1. chalcostibite copper antimony disulphide (space group Pnma), -1.6% biaxial strain in the (001) plane: DFT-r2SCAN strain-induced change in total energy 3.670 meV atom⁻¹, mean in-plane stress σ∥ (positive = tensile) -1.789 GPa
2. AgAuN4Te2 (space group P-1): rVV10 heat of formation 0.05 eV/atom
3. SrAgCuSi2 (space group I-4m2): DFT-r2SCAN heat of formation -0.31 eV/atom
4. HfSnS4 (space group I-4): DFT (LDA) (remark: doubtful: it relaxed to a cell whose proportions differ from the given one's by over 8%) electron effective mass 0.55 m_0